Within r2SCAN+rVV10, Au6 adsorbed on clean wurtzite ZnO(10-10) (most stable isomer lying flat on the surface) is found to have a shortest Au-Au distance within the cluster of 2.53 Å, a shortest distance to a surface O atom of 2.14 Å, a net Bader charge on the cluster of -0.11 e, a net Hirshfeld spin moment on the cluster of 0.0 μB and an adhesion energy against the free cluster frozen in this shape (positive if bound) of 6.95 eV.